Crystal, Symmetry, Case, Functional, Remark, Result
Zr₃HfN₄, P-6m2, (0001)-plane biaxial strain: -1.5%, PET-OMat-S (machine-learned potential), -, "strain energy E_s 9.209 meV atom⁻¹; average in-plane normal stress (+ tensile, − compressive) -8.303 GPa"
TiZrO₄, P2/c, (001)-plane biaxial strain: -1.2%, PET-OMat-S (machine-learned potential), -, "strain energy E_s 2.869 meV atom⁻¹; average in-plane normal stress (+ tensile, − compressive) -2.904 GPa"
cubic AlLaO₃, Pm-3m, (111)-plane biaxial strain: +2%, r²SCAN, -, "strain energy E_s 12.73 meV atom⁻¹; average in-plane normal stress (+ tensile, − compressive) 9.062 GPa"
WS2, -, "sheet, +4.5% uniaxial strain along a shortest lattice vector, other dimensions held", MACE-MPA-0 (machine-learned potential), -, strain energy E_s 23.37 meV atom⁻¹; uniaxial stress (tension positive) 5.295 N/m
β-Y2Si2O7, C2/m, +0.8% uniaxial strain along [001], MACE-MPA-0 (machine-learned potential), -, strain energy E_s 0.310 meV atom⁻¹; axial stress under uniaxial loading (tensile positive) 0.919 GPa
hexagonal SnTi₃, -, under +1.5% shear between [11-20] and [0001], PET-OMat-S (machine-learned potential), -, strain energy E_s 0.314 meV atom⁻¹; shearing stress (τ) 0.460 GPa
TlCsF₃, Fm-3m, (110)-plane biaxial strain: -0.8%, GGA-PBEsol, -, "strain energy E_s 0.352 meV atom⁻¹; average in-plane normal stress (+ tensile, − compressive) -0.411 GPa"
2H-WSSe, P63mc, +1% biaxial strain in the (0001) plane, GFN1-xTB (tight binding), doubtful: it relaxed to a cell whose proportions differ from the given one's by over 8%, "strain energy E_s 2.414 meV atom⁻¹; average in-plane normal stress (+ tensile, − compressive) 2.121 GPa"
SiGe, Cm, "-3% biaxial strain in the (010) plane, other dimensions held", GFN1-xTB (tight binding), -, "strain energy E_s 26.11 meV atom⁻¹; average in-plane normal stress (+ tensile, − compressive) -6.450 GPa"
Co₄ScSi, P-6m2, (0001)-plane biaxial strain: +1.2%, PET-OMat-S (machine-learned potential), -, "strain energy E_s 2.606 meV atom⁻¹; average in-plane normal stress (+ tensile, − compressive) 2.657 GPa"
monoclinic ZrO₂, -, (001)-plane biaxial strain: +2%, PET-OMat-S (machine-learned potential), -, "strain energy E_s 10.33 meV atom⁻¹; average in-plane normal stress (+ tensile, − compressive) 6.778 GPa"
TiLi₄O₄, Cmcm, under +6.75% shear between [001] and [010], GGA-PBEsol, -, strain energy E_s 6.613 meV atom⁻¹; shearing stress (τ) 3.176 GPa
C, -, "two-dimensional (2D) nanosheet, in-plane ε_xx = ε_yy = -3%", rVV10, -, strain energy E_s 65.75 meV atom⁻¹; average in-plane stress (tensile positive) -14.18 N/m
FeCoB2, Pmn21, -0.75% biaxial strain in the (001) plane, PET-OMat-S (machine-learned potential), -, "strain energy E_s 1.328 meV atom⁻¹; average in-plane normal stress (+ tensile, − compressive) -3.642 GPa"
In5AlN6, Cm, "+2.25% uniaxial strain along [100], other dimensions held", GGA-PBEsol, -, strain energy E_s 4.984 meV atom⁻¹; axial stress under uniaxial loading (tensile positive) 5.035 GPa
ReMo₂, Fmmm, (001)-plane biaxial strain: -1%, PET-OMat-S (machine-learned potential), -, "strain energy E_s 4.237 meV atom⁻¹; average in-plane normal stress (+ tensile, − compressive) -4.485 GPa"